Simulation summary

DFT (r2SCAN) run on Ce-Mn-Al compound CeMn4Al8 (I4/mmm, tetragonal) finished: Fermi-level density of states = 0.47 per eV per atom
DFT (r2SCAN) run on Sr-Au-Cd compound SrAuCd (Pnma, orthorhombic) finished: Fermi-level density of states = 0.51 per eV per atom
DFT (r2SCAN) run on Ti-Cu-Ga compound Ti12CuGa3 (P4/mmm, tetragonal) finished: Fermi-level density of states = 0.84 per eV per atom
DFT (r2SCAN) run on rock-salt InSe (Fm-3m) finished: Fermi-level density of states = 0.51 per eV per atom